DFT results

* vacancy-compensated Pb-doped Pca2₁ ZrO$_{2}$, Pb on 3.12% of cation sites and vacancies on 1.56% of O sites, unstressed, one Zr$_{31}$PbO$_{63}$ special quasi-random structure, single-domain, long axis labelled 1, positive 3 along the polarization relative to the fluorite parent phase: r2SCAN+rVV10 clamped-ion contribution to the piezoelectric constant e33 0.65 C m⁻², internal-strain contribution to the piezoelectric constant e33 -2.21 C m⁻², elastic constant C33 without internal-strain relaxation 409 GPa
* w-GaN:Sc with Sc at 16.7% of cation sites, (0001) film, biaxial strain ε = +3%, one Ga$_{40}$Sc$_{8}$N$_{48}$ quasirandom cell, no domain walls: r2SCAN+rVV10 clamped-ion contribution to the piezoelectric constant e33 -0.74 C m⁻², internal-strain contribution to the piezoelectric constant e33 2.65 C m⁻², elastic constant C33 without internal-strain relaxation 369 GPa